{"compound": "BaB2Se6", "space_group": "Cmce", "method": "r2SCAN+rVV10", "formation energy [eV atom⁻¹]": -0.69}
{"compound": "HoTaO4", "space_group": "C2/c", "method": "DFT-r2SCAN", "formation energy [eV atom⁻¹]": -3.59}
{"compound": "HgIn4As4Se", "space_group": "R3m", "method": "DFT-HSE06", "formation energy [eV atom⁻¹]": -0.35}
{"compound": "Dy3Rh7Si4", "space_group": "C2/m", "method": "DFT-r2SCAN", "formation energy [eV atom⁻¹]": -1.09}
{"compound": "TiSnSi", "space_group": "C2/c", "method": "DFT-r2SCAN", "formation energy [eV atom⁻¹]": -0.18}
{"compound": "Sr2SbH", "space_group": "P4/nmm", "method": "r2SCAN+rVV10", "formation energy [eV atom⁻¹]": -1.09}
{"compound": "MgNiMn3O8", "space_group": "Pmn21", "method": "r2SCAN+U", "formation energy [eV atom⁻¹]": -1.97}
{"compound": "BaTi(PO4)2", "space_group": "C2/c", "method": "DFT-r2SCAN", "formation energy [eV atom⁻¹]": -2.97}